Calculated properties

Within DFT (PBEsol), FeRu3Ga12 [No. 38] (+2.4% (001) biaxial strain) is found to have a total energy per atom referenced to zero strain of 13.51 meV/atom and an avg. in-plane stress (+ = tension) of 5.154 GPa.
In4AsPBi2 [I-4] (+0.75% biaxial strain in the (001) plane) was studied in DFT (r2SCAN), where its total energy per atom referenced to zero strain equals 0.701 meV/atom and its avg. in-plane stress (+ = tension) equals 0.460 GPa.
Tl2Au2Se3S [No. 38] (ε_[010] = -1.2%, uniaxial) was studied in HISS, where its total energy per atom referenced to zero strain equals 0.353 meV/atom and its uniaxial stress (tension positive) equals -0.346 GPa.
ilmenite-type magnesium metagermanate [No. 148] (ε_[0001] = -1%, uniaxial) was studied in WC, where its total energy per atom referenced to zero strain equals 0.763 meV/atom and its uniaxial stress (tension positive) equals -2.453 GPa.
Within PET-MAD-S 1.6 (machine-learned potential), WC-type hafnium monosulfide (-1.2% (11-20) biaxial strain) is found to have a total energy per atom referenced to zero strain of 4.877 meV/atom and an avg. in-plane stress (+ = tension) of -3.876 GPa.
rock-salt sodium bromide [No. 225] (+2.25% shear, axes [110] and [001]) was studied in DFT (PBEsol), where its total energy per atom referenced to zero strain equals 0.381 meV/atom and its tangential stress equals 0.207 GPa.
silver aluminium selenide [No. 156] (ε = +1.5% along [1-100], all other strain components zero) was studied in DFT (r2SCAN), where its total energy per atom referenced to zero strain equals 1.482 meV/atom and its uniaxial stress (tension positive) equals 1.513 GPa.
V5Pd [No. 65] (ε_[001] = -0.75%, uniaxial) was studied in MEAM (force field) (remark: doubtful: it relaxed to a cell whose proportions differ from the given one's by over 8%), where its total energy per atom referenced to zero strain equals 0.123 meV/atom and its uniaxial stress (tension positive) equals -0.385 GPa.